DFT results

| crystal | symmetry | case | theory | computed energy band gap [eV] |
|---|---|---|---|---|
| CsAgS | P6̄m2 | lattice parameters set to RbAgS values | r²SCAN | 1.06 |
| Ba₃SrC₈ | C2 | [100], [010] shear strain component = +1.8% | DD-RSH-CAM+SOC | 4.84 |
| Cs2RbAlCl6 | Fm-3m | - | PBEsol+D3(BJ) | 4.57 |
| BaZrN₂O₈ | P3̄m1 | - | r²SCAN | 3.41 |